Calculations on tetragonal P42/nmc HfO₂ with Sc substituting 6.25% of the cation sites and charge-compensating vacancies on 1.56% of the O sites (epitaxial constraint: polar phase (001), biaxial strain -1%, orientation of lowest energy for this phase, 1 SQS, Hf₃₀Sc₂O₆₃) with HSE06 on r2SCAN+rVV10 geometries (remark: not checked against measurements) yield a HOMO offset relative to the polar Pca2_1 film, with levels aligned at the anions of -0.10 eV and a conduction band minimum relative to that of the polar Pca21 film (aligned at the anions) of 0.62 eV. Calculations on the non-polar Pbcn phase of HfO₂ with 6.25% of the cations replaced by Y and 6.25% by Ta (epitaxial constraint: polar phase (001), biaxial strain 0%, orientation of lowest energy for this phase, 1 SQS, Hf₂₈Y₂Ta₂O₆₄) with HSE06 on r2SCAN+rVV10 geometries (remark: not checked against measurements) yield a HOMO offset relative to the polar Pca2_1 film, with levels aligned at the anions of -0.33 eV and a conduction band minimum relative to that of the polar Pca21 film (aligned at the anions) of 0.10 eV. With HSE06 on r2SCAN+rVV10 geometries, we obtain for N-doped Pca2₁ HfO₂ with N substituting on 3.12% of the anion sublattice and compensating O vacancies on 1.56% of O sites (epitaxially matched to polar-phase (111) at -2% in-plane biaxial strain, oriented to minimize its own energy, Hf₃₂O₆₁N₂ cell) (remark: not checked against measurements) a HOMO offset relative to the polar Pca2_1 film, with levels aligned at the anions of 0.02 eV and a conduction band minimum relative to that of the polar Pca21 film (aligned at the anions) of 0.00 eV. Calculations on vacancy-compensated La-doped Pca2₁ ZrO₂, La on 6.25% of cation sites and vacancies on 1.56% of O sites (epitaxial constraint: polar phase (111), biaxial strain -1%, orientation of lowest energy for this phase, 1 SQS, Zr₃₀La₂O₆₃) with HSE06 on r2SCAN+rVV10 geometries (remark: not checked against measurements) yield a HOMO offset relative to the polar Pca2_1 film, with levels aligned at the anions of 0.00 eV and a conduction band minimum relative to that of the polar Pca21 film (aligned at the anions) of 0.00 eV. With HSE06 on r2SCAN+rVV10 geometries, we obtain for tetragonal P42/nmc HfO₂ with Sc substituting 12.5% of the cation sites and charge-compensating vacancies on 3.12% of the O sites (epitaxial constraint: polar phase (111), biaxial strain -2%, orientation of lowest energy for this phase, 1 SQS, Hf₂₈Sc₄O₆₂) (remark: not checked against measurements; the tetragonal cell is distorted, and is tetragonal only on average) a HOMO offset relative to the polar Pca2_1 film, with levels aligned at the anions of -0.05 eV and a conduction band minimum relative to that of the polar Pca21 film (aligned at the anions) of 0.38 eV. Calculations on Hf₀.₅Zr₀.₅O₂:Ba (6.25 cat%) in the monoclinic P21/c phase with compensating V_O on 3.12% of sites (epitaxial constraint: polar phase (111), biaxial strain +2%, orientation of lowest energy for this phase, 1 SQS, Hf₁₅Zr₁₅Ba₂O₆₂) with HSE06 on r2SCAN+rVV10 geometries (remark: not checked against measurements; the polar phase is strongly distorted) yield a HOMO offset relative to the polar Pca2_1 film, with levels aligned at the anions of -0.21 eV and a conduction band minimum relative to that of the polar Pca21 film (aligned at the anions) of -0.05 eV. Calculations on monoclinic (P21/c) HfO2 with Y on 6.25% of the cation sites and compensating vacancies on 1.56% of the O sites (clamped to the polar phase's (111) plane at +3% biaxial strain, in its own lowest orientation, one quasi-random Hf30Y2O63 cell) with HSE06 on r2SCAN+rVV10 geometries (remark: not checked against measurements) yield a HOMO offset relative to the polar Pca2_1 film, with levels aligned at the anions of -0.17 eV and a conduction band minimum relative to that of the polar Pca21 film (aligned at the anions) of -0.06 eV. Calculations on vacancy-compensated Ba-doped Pca2₁ Hf₀.₅Zr₀.₅O₂, Ba on 3.12% of cation sites and vacancies on 1.56% of O sites (epitaxial constraint: polar phase (001), biaxial strain -3%, orientation of lowest energy for this phase, 1 SQS, Zr₁₆Hf₁₅BaO₆₃) with HSE06 on r2SCAN+rVV10 geometries (remark: not checked against measurements) yield a HOMO offset relative to the polar Pca2_1 film, with levels aligned at the anions of -0.12 eV and a conduction band minimum relative to that of the polar Pca21 film (aligned at the anions) of -0.12 eV. With HSE06 on r2SCAN+rVV10 geometries, we obtain for polar orthorhombic (Pca21) HfO2 with La on 12.5% of the cation sites and compensating vacancies on 3.12% of the O sites (clamped to the polar phase's (001) plane at -2% biaxial strain, in its own lowest orientation, one quasi-random Hf28La4O62 cell) (remark: not checked against measurements; the polar phase is strongly distorted) a HOMO offset relative to the polar Pca2_1 film, with levels aligned at the anions of -0.12 eV and a conduction band minimum relative to that of the polar Pca21 film (aligned at the anions) of -0.15 eV.